formula; case; theory; remark; result
Ru(acac)2(CO)2 adsorbed on Ru(0001) precovered with 12.6 Si per nm²; 1.59 nm² cell, acac: acetylacetonate; r2SCAN+rVV10//rev-vdW-DF2; "the same calculation in rev-vdW-DF2 missed its lab check on clean surfaces; the surface itself rearranges; an adsorbed state may be short-lived; the layer has a lower arrangement that the search missed; the search may have missed a lower arrangement of the layer"; binding energy to the surface (negative if bound) -0.83 eV
gas-phase dissociative electron attachment e⁻ + Hf(vinyl)(OMe)3 → Hf(OMe)3⁻ + C2H3; -; r2SCAN-D4//ωB97X-D3(BJ); not checked against measurements; E_th (thermochemical, 0 K) 3.25 eV
α-AlF3(01-12) with one added AlF3 unit; reaction Al(NMe2)2* + F* → AlF(NMe2)2(g) at the added Al atom (originally bonded to 5 F), 1.92 nm² cell; rev-vdW-DF2//r2SCAN+rVV10; not checked against measurements; energy change on desorption of the etch product 3.64 eV
amorphous phase of In-Ga-Zn-O with 1:3:2 cation stoichiometry; "O atom (bonded to 1 In and 3 Zn; 3.34 Å from the defect) at interstitial H (charge -1; as H on metal; nearest metals Zn at 1.7 Å, In at 1.8 Å, Ga at 2.8 Å, In at 3.2 Å and Zn at 3.2 Å)"; r²SCAN; "not checked against measurements; a learned potential made the glass; the structure isn't a minimum in HSE06; usually not the lowest form at this charge; without the cell's charged background, about 0.2 eV higher per unit of positive charge; with the core hole its sign may differ"; "O 1s XPS binding energy shift (initial-state approximation) referenced to the mean of all O sites in the defect-free film -0.17 eV; initial-state O 1s core-level binding energy shift relative to the same atom in the defect-free structure 0.09 eV"